CdAl2SnO6 (#164), Va_O (q = 0) (next to 3 Al), 30-atom host supercell, chemical potentials taken from the elemental phases; PBEsol+D3(BJ) (remark: doubtful: it includes the strain energy of another functional's geometry); E_form: 6.34 eV
WPt14Pd (#123), Pd_Pt (q = 0) (site 3 of 5), 32-atom host supercell, chemical potentials taken from the elemental phases; HSE06 (remark: doubtful: it includes the strain energy of another functional's geometry); E_form: 0.02 eV
ordered In0.125Al0.875P0.5As0.5 (#6), As_i (q = 0), 32-atom host supercell, chemical potentials taken from the elemental phases; r2SCAN; E_form: 3.57 eV
ordered Mg0.125Zn0.875Se0.25Te0.75 (#1), Se_Te (q = 0) (site 5 of 6), 32-atom host supercell, chemical potentials taken from the elemental phases; HSE06; E_form: -0.64 eV